compound & symmetry & system & theory & remark & result \\
\hline
tetragonal Fe2CoNi & P4/mmm & - & PET-OMat-S (machine-learned potential) & - & lowest optical phonon frequency at Γ (imaginary shown as negative) 181.9 cm⁻¹ \\
tetragonal Sr2SbH & P4/mmm & - & PBEsol & - & lowest optical phonon frequency at Γ (imaginary shown as negative) 44.90 cm⁻¹ \\
orthorhombic Ru3NiCuAl3 & Amm2 & - & MACE-MPA-0 (machine-learned potential) & - & lowest optical phonon frequency at Γ (imaginary shown as negative) 90.34 cm⁻¹ \\
monoclinic YLuSc8Ga2N12 & C2/m & - & PET-OMat-S (machine-learned potential) & - & lowest optical phonon frequency at Γ (imaginary shown as negative) -150.2 cm⁻¹ \\
LiCo2Sn & Fm-3m & - & MACE-MPA-0 (machine-learned potential) & - & lowest optical phonon frequency at Γ (imaginary shown as negative) 168.1 cm⁻¹ \\
trigonal AlCu2InO4 & P-3m1 & -1.6% biaxial strain in the (0001) plane & PBE+D3(BJ) & - & lowest optical phonon frequency at Γ (imaginary shown as negative) 37.23 cm⁻¹ \\
trigonal ZnSiN2 & P3m1 & - & PBE & - & lowest optical phonon frequency at Γ (imaginary shown as negative) 157.7 cm⁻¹ \\
trigonal In4Ga2PSb5 & P3m1 & - & PET-OMAD-S (machine-learned potential) & - & lowest optical phonon frequency at Γ (imaginary shown as negative) 23.19 cm⁻¹ \\
monoclinic MnNiV2O7 & C2 & - & SevenNet-l3i5 (machine-learned potential) & not the ground state & lowest optical phonon frequency at Γ (imaginary shown as negative) 88.38 cm⁻¹ \\
LiInO2 & P4/mmm & at 20 GPa & rev-vdW-DF2 & - & lowest optical phonon frequency at Γ (imaginary shown as negative) -388.5 cm⁻¹ \\
cubic SnZrO3 & Pm-3m & at 5 GPa & BLYP & - & lowest optical phonon frequency at Γ (imaginary shown as negative) -174.2 cm⁻¹ \\
monoclinic CoNbAl6 & C2/m & - & PET-OMat-S (machine-learned potential) & - & lowest optical phonon frequency at Γ (imaginary shown as negative) 80.19 cm⁻¹ \\
CaHfO2S & P4/mmm & - & SevenNet-l3i5 (machine-learned potential) & - & lowest optical phonon frequency at Γ (imaginary shown as negative) -200.3 cm⁻¹ \\
trigonal Al3P2As & P3m1 & - & PBEsol & - & lowest optical phonon frequency at Γ (imaginary shown as negative) 74.80 cm⁻¹; mean electronic dielectric constant ε_∞ 8.709; directionally averaged long-wavelength refractive index 2.951; double refraction (n_e − n_o) -0.003 \\
orthorhombic Hf3ZrC3O & Pmmm & - & MACE-MPA-0 (machine-learned potential) & - & lowest optical phonon frequency at Γ (imaginary shown as negative) 107.5 cm⁻¹ \\
hexagonal RhSn & P63/mmc & - & PBEsol & - & lowest optical phonon frequency at Γ (imaginary shown as negative) 138.1 cm⁻¹ \\
NbOS & Pmn21 & - & MACE-MPA-0 (machine-learned potential) & - & lowest optical phonon frequency at Γ (imaginary shown as negative) -90.16 cm⁻¹ \\
rhombohedral SbFeO3 & R3m & - & MACE-MPA-0 (machine-learned potential) & not the ground state & lowest optical phonon frequency at Γ (imaginary shown as negative) 171.3 cm⁻¹ \\
B5N3As2 & Imm2 & - & GFN1-xTB (tight binding) & - & lowest optical phonon frequency at Γ (imaginary shown as negative) 185.6 cm⁻¹ \\
In2Ge2O7 & Fd-3m & at 4.5 GPa & PBEsol & - & lowest optical phonon frequency at Γ (imaginary shown as negative) 66.28 cm⁻¹; mean electronic dielectric constant ε_∞ 4.646; directionally averaged long-wavelength refractive index 2.156; double refraction (n_e − n_o) 0.000 \\
antiperovskite Fe3GaC & - & - & PET-OMat-S (machine-learned potential) & - & lowest optical phonon frequency at Γ (imaginary shown as negative) 157.3 cm⁻¹ \\
hexagonal B2NP & P-6m2 & - & LDA & - & lowest optical phonon frequency at Γ (imaginary shown as negative) -323.6 cm⁻¹ \\
rhombohedral Zn2SSe & R3m & - & LDA & - & lowest optical phonon frequency at Γ (imaginary shown as negative) 56.53 cm⁻¹ \\
In3PAs2 & I-4m2 & - & LDA & - & lowest optical phonon frequency at Γ (imaginary shown as negative) 50.32 cm⁻¹ \\